Q: What does r2SCAN molecular dynamics give for the recoil ejection of SiF from the surface of H-capped Si(110) (one H per first-layer Si) functionalized with 2.4 F per nm² by displacement of H (T = 0 K, supercell area 1.25 nm², one trajectory following a 10.07 eV outward normal recoil of the whole SiF species, with its Si atom 1.31 Å deeper than the topmost atom and 3 Si–Si bonds to the surface)?
A: The kinetic energy of the SiF centre-of-mass motion normal to the surface after 8.34 fs is 9.10 eV, the kinetic energy of the SiF centre-of-mass motion normal to the surface after 17.09 fs is 7.20 eV, the kinetic energy of the SiF centre-of-mass motion normal to the surface after 27.59 fs is 5.03 eV, the kinetic energy of the SiF centre-of-mass motion normal to the surface after 39.59 fs is 3.43 eV, the kinetic energy of the SiF centre-of-mass motion normal to the surface after 53.09 fs is 2.40 eV and the kinetic energy of the SiF centre-of-mass motion normal to the surface after 71.09 fs is 1.60 eV.